DFT results

Q: What does GGA-PBEsol give for cubic Ta-Ni compound Ta3Ni [Pm-3n] (remark: without LO-TO splitting)?
A: The ω_max(Γ) is 271 cm⁻¹.

Q: What does GGA-PBEsol give for trigonal magnesium mercury fluoride MgHg2F6 [P-31m] (remark: without LO-TO splitting)?
A: The ω_max(Γ) is 438 cm⁻¹.

Task: estimate the rVV10 result for monoclinic C10H4Br2N4S4 [P21/c] (at p = 3 GPa) (remark: without LO-TO splitting).
Answer: ω_max(Γ) 3184 cm⁻¹

Task: estimate the GGA-PBEsol result for CsCuGeF6 [P312] (remark: without LO-TO splitting).
Answer: ω_max(Γ) 555 cm⁻¹

Task: estimate the PET-OMat-S (machine-learned potential) result for cubic barium uranium copper oxide Ba2UCuO6 [Fm-3m] (remark: without LO-TO splitting).
Answer: ω_max(Γ) 686 cm⁻¹

Task: estimate the PET-MAD-S 1.6 (machine-learned potential) result for orthorhombic Nb-Sn compound Nb5Sn [Cmmm] (remark: without LO-TO splitting).
Answer: ω_max(Γ) 238 cm⁻¹

Q: What does SevenNet-l3i5 (machine-learned potential) give for Mn2FeInN [P4/mmm] (remark: without LO-TO splitting)?
A: The ω_max(Γ) is 563 cm⁻¹.

Q: What does MACE-MPA-0 (machine-learned potential) give for orthorhombic GeBi3O7 [C2221] (remark: without LO-TO splitting)?
A: The ω_max(Γ) is 605 cm⁻¹.

Task: estimate the PET-MAD-S 1.6 (machine-learned potential) result for hexagonal titanium copper telluride Ti6CuTe2 [P-62m] (remark: without LO-TO splitting).
Answer: ω_max(Γ) 298 cm⁻¹

Q: What does HISS give for orthorhombic TaSc2N3O [Immm] (remark: without LO-TO splitting)?
A: The ω_max(Γ) is 869 cm⁻¹.

Task: estimate the r²SCAN result for tetragonal Hf-Zr-Cu compound HfZr2Cu [P4/mmm] (remark: without LO-TO splitting).
Answer: ω_max(Γ) 177 cm⁻¹

Task: estimate the GGA-PBEsol result for PuRu [Pm-3m] (+2.4% uniaxial strain along [110]) (remark: doubtful; without LO-TO splitting).
Answer: ω_max(Γ) 125 cm⁻¹

Task: estimate the HSE result for Ba2RuHgN [P4/mmm] (remark: without LO-TO splitting).
Answer: ω_max(Γ) 622 cm⁻¹

Q: What does PET-OMAD-S (machine-learned potential) give for monoclinic ScAsS2 [C2/c] (remark: without LO-TO splitting)?
A: The ω_max(Γ) is 351 cm⁻¹.

Task: estimate the MACE-MPA-0 (machine-learned potential) result for orthorhombic Pb3MgSe3Te [Pmm2] (remark: without LO-TO splitting).
Answer: ω_max(Γ) 194 cm⁻¹

Q: What does MACE-MPA-0 (machine-learned potential) give for orthorhombic Ba-Ca-Pb compound BaCa2Pb [Cmcm] (remark: doubtful: it relaxed to a cell whose proportions differ from the given one's by over 8%; without LO-TO splitting)?
A: The ω_max(Γ) is 151 cm⁻¹.

Q: What does HSE give for tetragonal Ta-Cu compound TaCu2 [I4/mmm] (remark: without LO-TO splitting)?
A: The ω_max(Γ) is 217 cm⁻¹.

Task: estimate the GGA-PBEsol result for tetragonal Ta-Mn-Ag compound Ta3Mn2Ag [P4/mmm] (remark: without LO-TO splitting).
Answer: ω_max(Γ) 294 cm⁻¹

Q: What does r²SCAN give for Mo4SiGe [Pmc21] (remark: without LO-TO splitting)?
A: The ω_max(Γ) is 353 cm⁻¹.

Task: estimate the PET-OMat-S (machine-learned potential) result for Mn4Co2PbSi [P-4m2] (remark: doubtful: it relaxed to a cell whose proportions differ from the given one's by over 8%; without LO-TO splitting).
Answer: ω_max(Γ) 328 cm⁻¹

Task: estimate the PET-MAD-S 1.6 (machine-learned potential) result for rhombohedral radium strontium telluride Ra4SrTe5 [R-3m] (remark: without LO-TO splitting).
Answer: ω_max(Γ) 124 cm⁻¹

Task: estimate the r²SCAN result for trigonal tantalum niobium indium boride TaNbInB [P-3m1] (remark: without LO-TO splitting).
Answer: ω_max(Γ) 696 cm⁻¹

Q: What does N12 give for hexagonal Rb-Sn-Bi compound RbSnBi [P63mc] (remark: without LO-TO splitting)?
A: The ω_max(Γ) is 143 cm⁻¹.

Q: What does MACE-MPA-0 (machine-learned potential) give for monoclinic Ga3SbN2As2 [Pm] (remark: without LO-TO splitting)?
A: The ω_max(Γ) is 476 cm⁻¹.

Task: estimate the GGA-PBEsol result for monoclinic cesium potassium silver antimonide Cs3KAg2Sb2 [Pm] (remark: without LO-TO splitting).
Answer: ω_max(Γ) 194 cm⁻¹

Task: estimate the PET-OMAD-S (machine-learned potential) result for Rh2Ga2Sn [P-3m1] (remark: without LO-TO splitting).
Answer: ω_max(Γ) 233 cm⁻¹

Q: What does GAM give for monoclinic LiSeAsS [Cm] (remark: without LO-TO splitting)?
A: The ω_max(Γ) is 431 cm⁻¹.

Q: What does PET-OMat-S (machine-learned potential) give for Re2CrMn3 [R-3m] (remark: without LO-TO splitting)?
A: The ω_max(Γ) is 341 cm⁻¹.

Q: What does GGA-PBEsol give for hexagonal Ti-Sn-Bi compound Ti6SnBi2 [P-62m] (remark: without LO-TO splitting)?
A: The ω_max(Γ) is 303 cm⁻¹.

Task: estimate the SevenNet-l3i5 (machine-learned potential) result for orthorhombic YSiNO2 [Imma] (remark: without LO-TO splitting).
Answer: ω_max(Γ) 852 cm⁻¹

Task: estimate the PET-OMat-S (machine-learned potential) result for trigonal yttrium vanadium oxide YV2O6 [P-31m] (remark: without LO-TO splitting).
Answer: ω_max(Γ) 679 cm⁻¹

Q: What does HSE12s give for tetragonal Fe-Pd-Al compound FePdAl2 [P4/mmm] (using the FeNiAl2 cell parameters) (remark: without LO-TO splitting)?
A: The ω_max(Γ) is 525 cm⁻¹.